(010)-oriented ZnHg₄CdSe₆ surface [#8], 12.8 Å thick by Stillinger-Weber (force field) → E_surf 0.54 J/m²
(101̄0)-oriented MgSiN₂ surface [#166], 4.1 Å thick by HSEsol (remark: doubtful: the step to a band edge, which was taken from another method's bands, may not hold here) → E_vac − EF 3.50 eV